First-principles data

r²SCAN gives Ta₃NiB₃ in Cmcm, no. 63 a plasma frequency of 3.56 eV, a rms Fermi velocity of 3.37 ×10⁵ m/s, a resistivity times mean free path of 14.3 ×10⁻¹⁶ Ω m², a lowest plasma frequency of 3.08 eV, a highest plasma frequency of 4.08 eV and a resistivity times mean free path along best axis of 11.5 ×10⁻¹⁶ Ω m².

r²SCAN predicts that Ca₂NiPdN in P4/mmm, no. 123 has a plasma frequency of 3.35 eV, a rms Fermi velocity of 4.68 ×10⁵ m/s, a resistivity times mean free path of 20.9 ×10⁻¹⁶ Ω m², a lowest plasma frequency of 1.29 eV, a highest plasma frequency of 5.51 eV and a resistivity times mean free path along best axis of 7.79 ×10⁻¹⁶ Ω m².

r²SCAN predicts that Mg2Rh3 in C2/m has a plasma frequency of 3.00 eV, a rms Fermi velocity of 3.29 ×10⁵ m/s, a resistivity times mean free path of 19.7 ×10⁻¹⁶ Ω m², a lowest plasma frequency of 1.34 eV, a highest plasma frequency of 4.36 eV and a resistivity times mean free path along best axis of 10.7 ×10⁻¹⁶ Ω m².

r²SCAN predicts that Sr2PtGeN in P21/m has a plasma frequency of 3.01 eV, a rms Fermi velocity of 4.72 ×10⁵ m/s, a resistivity times mean free path of 27.6 ×10⁻¹⁶ Ω m², a lowest plasma frequency of 1.22 eV, a highest plasma frequency of 4.71 eV and a resistivity times mean free path along best axis of 12.1 ×10⁻¹⁶ Ω m².

r²SCAN predicts that TaAl₂₈ in I4̄3m, no. 217 has a plasma frequency of 4.79 eV, a rms Fermi velocity of 5.95 ×10⁵ m/s and a resistivity times mean free path of 14.0 ×10⁻¹⁶ Ω m².

r²SCAN predicts that Sc₃Mg₂Cu in P4/mmm, no. 123 has a plasma frequency of 3.82 eV, a rms Fermi velocity of 4.45 ×10⁵ m/s, a resistivity times mean free path of 15.5 ×10⁻¹⁶ Ω m², a lowest plasma frequency of 3.26 eV, a highest plasma frequency of 4.07 eV and a resistivity times mean free path along best axis of 14.2 ×10⁻¹⁶ Ω m².

r²SCAN gives Pd₆Ag₅Zn in Cmmm, no. 65 a plasma frequency of 5.98 eV, a rms Fermi velocity of 7.48 ×10⁵ m/s, a resistivity times mean free path of 11.7 ×10⁻¹⁶ Ω m², a lowest plasma frequency of 5.93 eV, a highest plasma frequency of 6.06 eV and a resistivity times mean free path along best axis of 11.0 ×10⁻¹⁶ Ω m².

r²SCAN predicts that BaRh₂Ga₂ in Fddd, no. 70 has a plasma frequency of 0.83 eV, a rms Fermi velocity of 3.42 ×10⁵ m/s, a resistivity times mean free path of 273 ×10⁻¹⁶ Ω m², a lowest plasma frequency of 0.66 eV, a highest plasma frequency of 0.94 eV and a resistivity times mean free path along best axis of 220 ×10⁻¹⁶ Ω m².